Simulation summary

At the r2SCAN+U level, the (11$\bar{1}$) Co$_{3}$AsO$_{8}$ surface (C2/m) (terminated by CoAsO$_{4}$ over 2 O, from the bulk band edges) shows an EA of 5.7 eV.

At the hybrid DFT (HSE06) level, the (100) surface of baddeleyite-type NbON (P21/c) (ending in O over Nb, from the bulk band edges) shows an EA of 5.0 eV.

At the r2SCAN+rVV10 level, the (001) In$_{2}$AsP surface (I$\bar{4}$2d) (terminated by half a layer of In over AsP, from the bulk band edges) shows an EA of 4.3 eV.

At the DFT (r2SCAN) level, the (100) ammonium beryllium phosphate surface (Pna2$_{1}$) (terminated by half a layer of H over half a layer of N$_{2}$H$_{4}$O$_{2}$, half a layer of H and Be, from the bulk band edges) shows an EA of 0.1 eV.

According to r2SCAN+rVV10, the (110) SnGe$_{3}$Te$_{4}$ surface (Pmn2$_{1}$) (terminated by half a layer of Te over Ge, from the bulk band edges) has an EA of 4.0 eV.

According to hybrid DFT (HSE06), the (101) surface of AgZn2GaSe4 (I-42m) (ending in half a plane of Ag over Se, from the bulk band edges) has an EA of 4.2 eV.

According to hybrid DFT (HSE06), the (010) surface of ZnBeS2 (Pna21) (ending in S over ZnBe, from the bulk band edges) has an EA of 2.2 eV.

At the DFT (r2SCAN) level, the (112) zircon-type tantalum borate surface (terminated by O over O and TaB, from the bulk band edges) shows an EA of 4.2 eV.

According to hybrid DFT (HSE06), the (001) SrAgBiSe$_{3}$ surface (P2$_{1}$/m) (terminated by Se over BiSe, from the bulk band edges) has an EA of 4.2 eV.

According to r2SCAN+rVV10, the (01$\bar{1}$) La(H$_{2}$PO$_{2}$)$_{3}$·H$_{2}$O surface (P$\bar{1}$) (terminated by H over H, 2 H, P and O, from the bulk band edges) has an EA of 0.8 eV.

At the DFT (r2SCAN) level, the (0001) surface of Ca10V3O12(PO4)3F2 (P-6) (ending in half a plane of Ca over 3 O and Ca3V3O6F, from the bulk band edges) shows an EA of 2.4 eV.

According to DFT (r2SCAN), the (100) Mg$_{4}$CdS$_{5}$ surface (I$\bar{4}$m2) (terminated by Mg$_{4}$CdS$_{5}$ over Mg$_{4}$CdS$_{5}$, from the bulk band edges) has an EA of 3.3 eV.

According to DFT (r2SCAN), the (100) orthorhombic perovskite lanthanum yttrium oxide surface (terminated by 2 O over LaO, from the bulk band edges) has an EA of 0.8 eV.

According to DFT (r2SCAN), the (100) cubic zinc sulfide surface (terminated by half a layer of Zn over S, from the bulk band edges) has an EA of 3.1 eV. Experiment gives ZnS (zincblende, F-43m) an electron affinity of 3.9 eV.

According to hybrid DFT (HSE06), the (11$\bar{2}$0) Cu$_{3}$VTe$_{3}$Se surface (R3m) (terminated by half a layer of Cu$_{2}$Te$_{2}$ over CuVTeSe, from the bulk band edges) has an EA of 3.5 eV.

According to r2SCAN+rVV10, the (101) CuZn$_{2}$GaTe$_{4}$ surface (I$\bar{4}$2m) (terminated by half a layer of Cu over Te, from the bulk band edges) has an EA of 3.8 eV.